Computed values

| Formula | Case | Functional | Remark | Result |
|---|---|---|---|---|
| gas-phase reaction MgEt2 + H2O → MgEt(OH) + C2H6 | - | CCSD(T)//PBE0-D3(BJ) | not checked against measurements | reaction enthalpy at 298 K -156.8 kJ mol⁻¹ |
| oxidative addition Co(CH2CHCH2)(CO)2(g) + SiH4(g) → CoH(CH2CHCH2)(SiH3)(CO)2(g) | - | ωB97M-V//ωB97X-D3(BJ) | this method missed its lab check on transition metals' reaction enthalpies; the bond is only partly broken in the product | enthalpy of reaction at 298 K -29.8 kJ mol⁻¹; ΔGr at 1 bar and 100 °C 25.3 kJ mol⁻¹; ΔGr at 1 bar and 200 °C 40.2 kJ mol⁻¹; ΔGr at 1 bar and 300 °C 55.0 kJ mol⁻¹; ΔGr at 1 bar and 400 °C 69.6 kJ mol⁻¹ |
| gas-phase reaction Sb(NiPr2)3 → Sb(NHiPr)(NiPr2)2 + propene | - | PBE0-D3(BJ) | not checked against measurements | reaction enthalpy at 298 K 53.7 kJ mol⁻¹; ΔS(298 K, 1 bar) for the reaction 206 J/(mol K) |
| gas-phase reaction Al(Me-amd)I2 → Al(Me-amd)I + I | Me-amd: N,N'-dimethylacetamidinate | PBE0-D3(BJ) | not checked against measurements | reaction enthalpy at 298 K 353.7 kJ mol⁻¹; reaction entropy change, ΔSr, at 298 K and 1 bar 141 J/(mol K) |
| gas-phase reaction Al(iPr)3 + HF → Al(iPr)2F + C3H8 | - | PBE0-D3(BJ) | - | reaction enthalpy at 298 K -202.7 kJ mol⁻¹; ΔS(298 K, 1 bar) for the reaction 25 J/(mol K) |
| vapor-phase ligand metathesis of SnCl2 with Al(CH3)3 giving Sn(CH3)Cl and Al(CH3)2Cl | - | r²SCAN-D4//ωB97X-D3(BJ) | not checked against measurements | enthalpy of reaction at 298 K -13.2 kJ mol⁻¹ |
| the gas-phase reaction Al(CH3CH(CH3)O)(C2H5)2 → AlH(CH3CH(CH3)O)(C2H5) + C2H4 | - | r²SCAN+rVV10//PBE0-D3(BJ) | the same calculation in ωB97M-V missed its lab check | reaction enthalpy at 298 K 128.2 kJ mol⁻¹ |
| abstraction reaction GaF3 + CH3 → GaF2 + CH3F in the gas phase | - | CCSD(T)//ωB97X-D3(BJ) | - | enthalpy of reaction at 298 K 65.3 kJ mol⁻¹ |